{"formula": "(110)-oriented Y3ScAl4 surface", "sg": "P4/mmm, No. 123", "case": "7.4 Å thin film", "xc": "HSEsol", "computed band gap [eV]": 0.00}
{"formula": "Rb2YScS4", "sg": "P-3m1", "case": "(11-20) surface, 3.9 Å film", "xc": "hybrid DFT (HSE06)", "computed smallest direct gap [eV]": 3.873}
{"formula": "GdTaO4", "sg": "P2/c", "case": "Si substituting for O (4-fold site), 1 in 16", "xc": "DFT (PBEsol)", "lattice constant a [Å]": 5.106, "lattice constant b [Å]": 5.532, "lattice constant c [Å]": 5.667, "mean distance from the doped site to its nearest neighbour [Å]": 1.814, "change in volume per atom [%]": 6.167}
{"formula": "BaMg3La2", "sg": "P4/mmm", "case": "(110) surface, 11.3 Å film", "xc": "BLYP", "surface energy [J/m²]": 0.53}
{"formula": "SrMoO4 (strontium molybdate)", "sg": "P21/c, No. 14", "case": "Mo-site vanadium, 1/4 substitution", "xc": "MS-B86bl", "remark": "doubtful: it includes the strain energy of another functional's geometry", "substitution energy [eV]": 0.99}
{"formula": "VRuAg2", "sg": "P4/nmm", "case": "(101) surface, 8.6 Å film", "xc": "SCAN+rVV10", "density of states within about 0.2 eV of the Fermi level [states/eV per atom]": 0.449}
{"formula": "stannite silver zinc tin sulfide", "xc": "mTASK", "computed widest gap near the Fermi level [eV]": 1.497, "computed gap between filled and empty levels [eV]": 1.497}
{"formula": "SrRh6SiAs3", "sg": "P-6m2", "case": "neutral Rh vacancy (12-fold site), 33-atom cell, from the pure elements", "xc": "hybrid DFT (HSE06)", "remark": "doubtful: it includes the strain energy of another functional's geometry", "formation energy [eV]": 1.92}
{"formula": "La2IrPd", "sg": "Fm-3m, No. 225", "case": "Ir-site Ni (NiIr), 1/8 substitution", "xc": "DFT (PBEsol)", "density of states within about 0.4 eV of the Fermi level [states/eV per atom]": 0.634}
{"formula": "Ni15RhAl16", "sg": "Fm-3m, No. 225", "xc": "hybrid DFT (HSE06)", "density of states within about 0.4 eV of the Fermi level [states/eV per atom]": 0.285}
{"formula": "Ta2WMoO11", "sg": "R3m, No. 160", "case": "Ta-site Zr (ZrTa) (site 2 of 2), 1/4 substitution", "xc": "mBEEF", "net spin moment of the cell [μB]": 1, "largest spin moment on one atom [μB]": 0.257}
{"formula": "(100)-oriented YCoSn surface", "sg": "Pnma, No. 62", "case": "7.2 Å thin film", "xc": "DFT (PBEsol)", "density of states within about 0.2 eV of the Fermi level [states/eV per atom]": 0.661}